Simulation summary

When V4W2Zn3C3 (C2/c) is calculated with r2SCAN, the number of electrons in occupied 2p states per C atom is 3.3 and the barycentre of the filled part of the C 2p band referenced to the Fermi energy is -5.35 eV.

When RbBaF6 (Pm-3) is calculated with r2SCAN, the number of electrons in occupied 4p states per Rb atom is 6.0, the VBM-referenced center of mass of the occupied Rb 4p partial DOS is -6.23 eV, the number of electrons in occupied 5p states per Ba atom is 5.9, the VBM-referenced center of mass of the occupied Ba 5p partial DOS is -7.69 eV, the number of electrons in occupied 2p states per F atom is 5.4 and the VBM-referenced center of mass of the occupied F 2p partial DOS is -1.02 eV.

When Ba6RhPdIn (P312) is calculated with r2SCAN, the number of electrons in occupied 5p states per Ba atom is 6.0, the barycentre of the filled part of the Ba 5p band referenced to the Fermi energy is -14.30 eV, the number of electrons in occupied 4d states per Rh atom is 9.1, the barycentre of the filled part of the Rh 4d band referenced to the Fermi energy is -1.81 eV, the number of electrons in occupied 4d states per Pd atom is 9.7 and the barycentre of the filled part of the Pd 4d band referenced to the Fermi energy is -2.93 eV.

We ran r²SCAN+rVV10 on CsNaSr2Cl6 (R3) and found that its number of electrons in occupied 5p states per Cs atom is 6.0, its VBM-referenced center of mass of the occupied Cs 5p partial DOS is -5.82 eV, its number of electrons in occupied 3p states per Cl atom is 5.8 and its VBM-referenced center of mass of the occupied Cl 3p partial DOS is -0.81 eV.

When RuBi4Cl2 (I4/m) is calculated with r²SCAN+rVV10, the number of electrons in occupied 4d states per Ru atom is 7.5, the VBM-referenced center of mass of the occupied Ru 4d partial DOS is -1.95 eV, the number of electrons in occupied 6s states per Bi atom is 1.9, the VBM-referenced center of mass of the occupied Bi 6s partial DOS is -10.39 eV, the number of electrons in occupied 6p states per Bi atom is 2.8 and the VBM-referenced center of mass of the occupied Bi 6p partial DOS is -2.64 eV.

We ran r2SCAN on Mn2FeZnN (P4/mmm) and found that its number of electrons in occupied 2p states per N atom is 4.4 and its barycentre of the filled part of the N 2p band referenced to the Fermi energy is -6.77 eV.

When NiZnGa (Pmmm) is calculated with r2SCAN, the number of electrons in occupied 4p states per Ga atom is 2.6 and the barycentre of the filled part of the Ga 4p band referenced to the Fermi energy is -4.05 eV.

When C11H10AuCl4N (P-1) is calculated with r²SCAN+rVV10, the number of electrons in occupied 2p states per C atom is 2.9, the VBM-referenced center of mass of the occupied C 2p partial DOS is -4.77 eV, the number of electrons in occupied 3p states per Cl atom is 5.4 and the VBM-referenced center of mass of the occupied Cl 3p partial DOS is -2.15 eV.

We ran r2SCAN on YScAg2Sn2 (P3m1) and found that its number of electrons in occupied 5s states per Sn atom is 1.4, its barycentre of the filled part of the Sn 5s band referenced to the Fermi energy is -8.06 eV, its number of electrons in occupied 5p states per Sn atom is 3.4 and its barycentre of the filled part of the Sn 5p band referenced to the Fermi energy is -2.74 eV.

When NiSi4P4 (P1) is calculated with r2SCAN, the number of electrons in occupied 3d states per Ni atom is 8.8, the barycentre of the filled part of the Ni 3d band referenced to the Fermi energy is -2.89 eV, the number of electrons in occupied 3p states per Si atom is 2.6, the number of electrons in occupied 3p states per P atom is 3.6 and the barycentre of the filled part of the P 3p band referenced to the Fermi energy is -4.77 eV.

We ran r2SCAN on KHgIn3 (I4mm) and found that its number of electrons in occupied 3p states per K atom is 6.0, its barycentre of the filled part of the K 3p band referenced to the Fermi energy is -14.86 eV, its number of electrons in occupied 5d states per Hg atom is 9.9, its barycentre of the filled part of the Hg 5d band referenced to the Fermi energy is -7.60 eV, its number of electrons in occupied 5s states per In atom is 1.3 and its barycentre of the filled part of the In 5s band referenced to the Fermi energy is -5.17 eV.

When SmRh3C (Pm-3m) is calculated with r2SCAN, the number of electrons in occupied 5d states per Sm atom is 2.1, the barycentre of the filled part of the Sm 5d band referenced to the Fermi energy is -3.34 eV, the number of electrons in occupied 4d states per Rh atom is 8.1, the barycentre of the filled part of the Rh 4d band referenced to the Fermi energy is -2.94 eV, the number of electrons in occupied 2p states per C atom is 3.1 and the barycentre of the filled part of the C 2p band referenced to the Fermi energy is -5.87 eV.

We ran r2SCAN on Mg5PtAu4 (P4/mmm) and found that its number of electrons in occupied 5d states per Pt atom is 9.4, its barycentre of the filled part of the Pt 5d band referenced to the Fermi energy is -3.24 eV, its number of electrons in occupied 5d states per Au atom is 9.8 and its barycentre of the filled part of the Au 5d band referenced to the Fermi energy is -5.09 eV.

When Mn2Pd9Cu (P4/mmm) is calculated with r2SCAN, the number of electrons in occupied 3d states per Mn atom is 5.4, the barycentre of the filled part of the Mn 3d band referenced to the Fermi energy is -2.92 eV, the number of electrons in occupied 4d states per Pd atom is 9.4, the barycentre of the filled part of the Pd 4d band referenced to the Fermi energy is -2.69 eV, the number of electrons in occupied 3d states per Cu atom is 9.8 and the barycentre of the filled part of the Cu 3d band referenced to the Fermi energy is -2.13 eV.

When body-centered tetragonal Sn (I4/mmm) is calculated with r2SCAN, the number of electrons in occupied 5s states per Sn atom is 1.7, the barycentre of the filled part of the Sn 5s band referenced to the Fermi energy is -6.54 eV, the number of electrons in occupied 5p states per Sn atom is 2.3 and the barycentre of the filled part of the Sn 5p band referenced to the Fermi energy is -3.33 eV.

When HfTiNi2Ge4 (P4mm) is calculated with r2SCAN, the number of electrons in occupied 4s states per Ge atom is 1.4, the barycentre of the filled part of the Ge 4s band referenced to the Fermi energy is -9.03 eV, the number of electrons in occupied 4p states per Ge atom is 2.9 and the barycentre of the filled part of the Ge 4p band referenced to the Fermi energy is -3.64 eV.